{"formula": "Sr6Cu3N5", "sg": "P42mc", "case": "interstitial Li", "xc": "r2SCAN", "partial atomic volume of a single added Li atom [Å^3]": 8.0, "Δμ_tot of the cell upon incorporation of a single Li atom [Bohr magnetons]": 0.00}
{"formula": "Te5Y2", "sg": "Cmcm, no. 63", "xc": "PBEsol", "theoretical band gap [eV]": 0.0}
{"formula": "Ga4KNa3Se6", "sg": "C2/m, no. 12", "xc": "r2SCAN+rVV10", "magnetization M [μ_B/atom]": 0.0}
{"formula": "InS3Sb", "sg": "Pnma, no. 62", "xc": "HSE06", "theoretical min. direct gap [eV]": 2.27}
{"formula": "alpha-zinc phosphide", "experimental value": "formation enthalpy = -159.1 kJ/mol (298 K)", "xc": "r2SCAN", "ΔE_f [eV atom⁻¹]": -0.3}
{"formula": "Mo16RhW15", "sg": "F-43m, no. 216", "xc": "r2SCAN", "volume per atom [A^3/atom]": 16}
{"formula": "Ca7Hg(O2)8", "sg": "P1", "xc": "r2SCAN0", "theoretical band gap [eV]": 4.7}
{"formula": "HgTe3Zn2", "sg": "Cc, no. 9", "xc": "r2SCAN+rVV10", "shear elastic modulus [GPa]": 21, "E [GPa]": 54}
{"formula": "AcGaO3", "sg": "Pm-3m, no. 221", "xc": "r2SCAN+rVV10", "magnetization M [μ_B/atom]": 0.0}
{"formula": "CuAlP2S6", "sg": "C2", "xc": "HSE06", "theoretical band gap [eV]": 2.7}
{"formula": "AlSbTeZn", "sg": "R3m, no. 160", "case": "Nb-for-Al substitution", "xc": "the study of a defect in HSE06 (with r2SCAN+rVV10's lattice and size correction)", "donor level below the CBM (HSE06) [eV]": 1.73, "E_A − E_VBM of the defect (HSE06) [eV]": 1.79, "depth of the deepest CTL from the closest band edge (HSE06 hybrid functional) [eV]": 0.32}
{"formula": "Al2SSi", "sg": "I-42d, no. 122", "xc": "HSE06", "theoretical band gap [eV]": 1.7}
{"formula": "B2CoNb", "sg": "Pnma, no. 62", "xc": "r2SCAN", "D_calc [g/cc]": 7.51, "decomposition energy (negative if stable) [meV per atom]": 18, "atomization energy per atom [eV atom⁻¹]": 6.49, "total density of states (TDOS) at E_F [per eV per atom]": 0.37}
{"formula": "HfTi2C3", "sg": "Immm", "xc": "PBEsol", "bulk modulus [GPa]": 257}
{"formula": "Fe3Ge2", "sg": "R-3m", "xc": "r2SCAN", "shear elastic modulus [GPa]": 66, "E [GPa]": 169}
{"formula": "N2O3Zr3 (100) surface", "sg": "Cmcm, no. 63", "xc": "r2SCAN+rVV10", "γ_surf [J/m^2]": 1.4}